Cr2Ir (Fd-3m), +1% biaxial strain in the (001) plane | DFT (PBEsol) | density of states within about 0.2 eV of the Fermi energy: 0.777 states/eV per atom | strain energy Es: 3.785 meV per atom | mean in-plane stress (negative in compression): 4.927 GPa
monoclinic In4AlPAs4 (No. 8) | PBE0@PBE | calculated lowest direct band-gap energy E_dir: 1.450 eV